Computed values

- ordered Ta0.5Nb1.5S (P4mm, #99): r²SCAN+rVV10 net magnetization 0.00 μ_B/atom
- ordered Ba0.5Sr0.5Be2P2 (Cmmm, #65): r2SCAN net magnetization 0.00 μ_B/atom
- Co1 Mn2 O4 Rb1 (I-4, #82): r2SCAN net magnetization 0.75 μ_B/atom
- La1 Ni1 Sn1 (P2_13, #198): r2SCAN net magnetization 0.00 μ_B/atom
- B2 Co4 Mn1 Nb3 (P4/mbm, #127): r2SCAN net magnetization 0.39 μ_B/atom
- Ba3 Cl2 In2 S5 (Imm2, #44): r²SCAN+rVV10 net magnetization 0.00 μ_B/atom
- C2 Ti1 U1 (Pnma, #62): r²SCAN+rVV10 net magnetization 0.00 μ_B/atom
- Sr2Co2O5 (Pmc21): HSE06 net magnetization 0.00 μ_B/atom
- H3 Mn1 Na1 (Pm-3m, #221): r2SCAN net magnetization 0.81 μ_B/atom
- Ho1 Ni1 Sb2 (P4/nmm, #129): r2SCAN (remark: 4f moments left out) net magnetization 0.00 μ_B/atom
- palladium(III) chloride (P3_112, #151): r²SCAN+rVV10 net magnetization 0.00 μ_B/atom
- tricobalt phosphide (I-4, #82): r2SCAN net magnetization 0.94 μ_B/atom
- Rb2 Te3 (Pmmn, #59): r2SCAN net magnetization 0.00 μ_B/atom
- Ti2AlSi (I4/mmm): PBE net magnetization 0.00 μ_B/atom
- Na2 Pb3 Se5 (C2/m, #12): r2SCAN net magnetization 0.00 μ_B/atom
- Co1 Fe1 Se4 (P2_1/c, #14): r2SCAN net magnetization 0.17 μ_B/atom
- O4 Ta1 V1 (Cmmm, #65): r2SCAN net magnetization 0.00 μ_B/atom
- K3 P7 S19 (P1, #1): r²SCAN+rVV10 net magnetization 0.00 μ_B/atom
- Cl1 Mo1 S1 (F-43m, #216): r2SCAN net magnetization 0.00 μ_B/atom
- WMoRe2 (Fm-3m): r2SCAN net magnetization 0.00 μ_B/atom
- Al5 Fe7 Y1 (Imm2, #44): PBE net magnetization 0.96 μ_B/atom
- La(OH)3·H2O (P1): r²SCAN+D4 net magnetization 0.00 μ_B/atom
- Cl6 Rb2 Sb1 (P4/mmm, #123): PBE net magnetization 0.00 μ_B/atom
- Ge2 Ni1 Tm1 (Immm, #71): PBE (remark: 4f moments left out) net magnetization 0.00 μ_B/atom
- Br4 Ge1 Mg2 Te1 (R-3m, #166): r²SCAN+rVV10 net magnetization 0.00 μ_B/atom
- Ir2 Pa1 (Fd-3m, #227): r2SCAN net magnetization 0.00 μ_B/atom
- C5 Ca4 Ni2 Ru1 (C2/m, #12): r2SCAN (remark: the magnetic order is undecided) net magnetization 0.02 μ_B/atom
- Mn1 Ni1 O6 U1 (P312, #149): r²SCAN+U net magnetization 0.56 μ_B/atom
- Al5CrO6(OH)6 (Cm): r²SCAN+U (remark: the magnetic order is undecided) net magnetization 0.12 μ_B/atom
- sodium manganese(III) oxide (C2/c, #15): r²SCANh net magnetization 0.00 μ_B/atom
- Cs2 Pt3 S4 (P6_3/mmc, #194): r²SCAN+rVV10 net magnetization 0.00 μ_B/atom
- Ca1 Co1 O4 Pr1 (I4mm, #107): r²SCAN+U (remark: 4f moments left out) net magnetization 0.00 μ_B/atom